Simulation summary

aluminum arsenide in F-43m, No. 216, As-site S in the core of the 90° As-core Shockley partial, Burgers vector 1/6⟨112⟩, line along ⟨110⟩, glide plane (111), core structure: glide set, with the double-period reconstruction, one defect per 16.1 Å of line by r2SCAN => distance from S to its nearest atom (at the core, charge -1) 2.28 Å, Löwdin charge of S (at the core, charge -1) -0.33 e, distance of its best site from the core's centre (charge -1) 0.7 Å, excess Voronoi volume of its best site in the clean core (charge -1) 2.9 %
gallium antimonide in F-43m, No. 216, S substituting for Sb at the Ga core of a 90° Shockley partial, Burgers vector 1/6⟨112⟩, line along ⟨110⟩, glide plane (111), core structure: glide set, with the double-period reconstruction, one defect per 17.3 Å of line by r2SCAN => distance from S to its nearest atom (in the bulk, charge +1) 2.54 Å, Löwdin charge of S (in the bulk, charge +1) -0.11 e
molybdenum in Im-3m, No. 229, S_Mo at a ⟨100⟩-type edge dislocation, b = ⟨100⟩, line direction ⟨011⟩, slip plane (011), defect spacing of 8.9 Å along the line by PBEsol => distance from S to its nearest atom (at the core) 2.39 Å, Löwdin charge of S (at the core) 0.08 e, distance of its best site from the core's centre 1.6 Å, excess Voronoi volume of its best site in the clean core -6.2 %
GaAs in F-43m, S on As's site at the Ga core of the Frank partial of vacancy type, Burgers vector 1/3⟨111⟩, line along ⟨110⟩, fault plane (111), lowest core structure found, one defect per 16.0 Å of line by r2SCAN => distance from S to its nearest atom (at the core, charge +1) 2.40 Å, Löwdin charge of S (at the core, charge +1) -0.08 e, distance of its best site from the core's centre (charge +1) 3.7 Å, excess Voronoi volume of its best site in the clean core (charge +1) -5.3 %